Simulation summary

## rhombohedral bismuth scandium aluminum oxide Bi₂ScAlO₆ [R3, no. 146]
PBEsol results
energy of formation: -2.29 eV per atom

## trigonal niobium carbide Nb₂C(112̄0) surface [P3̄m1, no. 164], 4.7 Å thick film
PBE results
surface energy: 2.96 J/m²

## orthorhombic hafnium zirconium oxide Hf₃ZrO₈ [Pmm2, no. 25], neutral O monovacancy (site 6 of 6), relative to the pure elements, supercell of 24 atoms
WC results
remark: doubtful: it includes the strain energy of another functional's geometry
defect formation energy: 6.50 eV

## monoclinic NaPSe₂ [C2/m, no. 12], neutral Se monovacancy (5-fold site), relative to the pure elements, supercell of 32 atoms
PBE results
defect formation energy: 1.70 eV

## orthorhombic calcium copper oxide Ca₂CuO₃(0 0 1) surface [Immm, no. 71], 12.0 Å thick film
PBEsol results
mean distance to the nearest neighbour: 2.051 Å
distance between the film's outermost nuclei: 9.876 Å
shortest distance between two atoms: 1.890 Å

## rhombohedral Ge₃Si(112̄0) surface [R3m, no. 160], H-terminated 9.9 Å slab
MS2 results
electron affinity: 3.34 eV

## tetragonal Pb₂SSe [P4/mmm, no. 123], neutral Pb monovacancy (next to 2 S and 4 Se), 32-atom supercell
LDA results
mean outward shift of the defect site's first shell of neighbours: 0.021 Å
largest shift of a host atom: 0.109 Å

## AgGaTe2 [I-42d], Hg substituting for Ga, 12.5% Hg
PBEsol results
calculated widest gap near the Fermi level: 0.239 eV
calculated gap between filled and empty levels: 0.000 eV
experiment: undoped AgGaTe2 (chalcopyrite, I-42d): band gap 1.35 eV

## MgAl [R-3m], (10-10) surface, 6.2 Å film
PBE results
remark: doubtful
density of states within about 0.2 eV of the Fermi level: 0.459 states/eV per atom

## rhombohedral palladium platinum telluride PdPtTe₂ [R3m, no. 160], As-on-Te substitution (next to 3 Pt), 12.5% As substitution
LDA results
density of states within about 0.4 eV of the Fermi level: 0.502 states/eV per atom

## α-quartz GeO₂(0001) surface [P3₂21, no. 154], 9.5 Å thick film
SCAN results
remark: doubtful: it includes the strain energy of another functional's geometry
surface energy: 0.80 J/m²

## tetragonal yttrium ruthenium silicide YRu₂Si₂ [I4/mmm, no. 139]
PBEsol results
volume: 16.3 Å³ per atom